Computed values

compound, space group, method, result
ScSeCl, "F-43m, cubic", DFT (PBEsol), lowest optical phonon at the zone centre (negative if imaginary) 143.2 cm⁻¹; onset of strong absorption (10 per μm) 2.141 eV; reflectance at 589 nm 37.87 %; refractive index at 589 nm 4.167; extinction coefficient at 589 nm 0.360; refractive index at 193 nm 1.630
SnInAgTe3Se, "P1, triclinic", hybrid DFT (HSE06), lowest optical phonon at the zone centre (negative if imaginary) 40.85 cm⁻¹
Ca5AsP7, Cm, DFT (r2SCAN), lowest optical phonon at the zone centre (negative if imaginary) 99.17 cm⁻¹; mean electronic relative permittivity 8.530; long-wavelength refractive index (mean over directions) 2.921
BiCu3S2Te2, "Cmm2, orthorhombic", DFT (PBEsol), lowest optical phonon at the zone centre (negative if imaginary) -48.48 cm⁻¹